First-principles data

With DFT-PBEsol, we obtain for the (100) surface of Ba2CaB2S6 (space group C2/m) (14.9 Å film) an ionization potential of 4.24 eV. With HSEsol, we obtain for the (001) orthorhombic VAlF$_{5}$ surface (space group Immm, No. 71) (7.6 Å slab) an ionization potential of 8.04 eV. With rVV10, we obtain for a two-dimensional structure of trigonal GaAlSeS (space group P$\bar{3}$m1, No. 164) (N = 2 layers) an ionization potential of 6.32 eV. With DFT (r2SCAN), we obtain for the (11$\bar{2}$0) trigonal CdTiTeO$_{6}$ surface (space group P312, No. 149) (10.3 Å slab) an ionization potential of 7.77 eV. Calculations on the (100) monoclinic CuIrS$_{2}$ surface (space group C2/m, No. 12) (5.8 Å slab) with DFT (r2SCAN) (remark: doubtful: the cells may differ in a second way, such as a distortion that only some of them made, so their differences needn't come from the stated change) yield an ionization potential of 4.39 eV. With HSE12s, we obtain for a sheet of HfSeTe (remark: doubtful) an ionization potential of 5.24 eV. Calculations on the (11$\bar{2}$0) hexagonal Na$_{6}$AsBi surface (space group P$\bar{6}$m2, No. 187) (10.5 Å slab) with optPBE-vdW yield an ionization potential of 3.50 eV. Calculations on the (110) surface of Li4UO5 (space group I4/m) (9.5 Å film) with hybrid DFT (HSE06) yield an ionization potential of 6.44 eV. Calculations on the (110) orthorhombic Si$_{2}$CGe surface (space group Fmm2, No. 42) (4.9 Å slab) with DFT-PBEsol yield an ionization potential of 4.94 eV. With vdW-DF2, we obtain for the (100) orthorhombic InAl$_{2}$NP$_{2}$ surface (space group Imm2, No. 44) (7.5 Å slab) an ionization potential of 5.66 eV. With hybrid DFT (HSE06), we obtain for the (100) tetragonal Cd$_{2}$Hg$_{2}$ZnTe$_{5}$ surface (space group I$\bar{4}$m2, No. 119) (4.5 Å slab) an ionization potential of 5.57 eV. With hybrid DFT (HSE06), we obtain for the (010) orthorhombic InAlS$_{2}$ surface (space group Ima2, No. 46) (18.0 Å slab) an ionization potential of 5.26 eV.